Calculated properties

Crystal & Space group & Functional & Calculated minimum direct band gap [eV] \\
\hline
Ca$_{2}$SiO$_{4}$ & P6$_{3}$mc & HSE06@PBE & 4.930 \\